Computed values

transition-state theory on optB88-vdW//r²SCAN+rVV10 predicts that the reaction HfCpCl3 → Hf(C5H5)Cl2* + Cl* (HfCpCl3 = trichloro(cyclopentadienyl)hafnium) on clean (110) facet of Mo (1.12 nm² cell, gas at 10 Pa) (remark: r2SCAN+rVV10 missed its lab check on sticking probabilities; an upper limit; no saddle was found) has a log10 of the reaction probability per collision (250 °C) of 0.0.